{"compound": "Ta2W", "space_group": "P4/mmm", "system": "V substituting for Ta (next to 8 Ta), 1 in 16", "method": "GGA-PBE", "electronic DOS in a window of about ±0.4 eV centered on the Fermi energy [states/eV per atom]": 0.947}
{"compound": "Ta6Ni16Si7", "space_group": "Fm-3m", "method": "GGA-PBE", "electronic DOS in a window of about ±0.4 eV centered on the Fermi energy [states/eV per atom]": 0.615}
{"compound": "HfNbW2C3", "space_group": "R3m", "method": "GGA-PBE", "electronic DOS in a window of about ±0.4 eV centered on the Fermi energy [states/eV per atom]": 0.286}
{"compound": "Al4Co3Ru", "space_group": "Im-3m", "method": "RPBE", "electronic DOS in a window of about ±0.4 eV centered on the Fermi energy [states/eV per atom]": 0.401, "excess enthalpy over a mechanical mixture of Pm-3m AlRu and Pm-3m AlCo [meV per atom]": -16.08}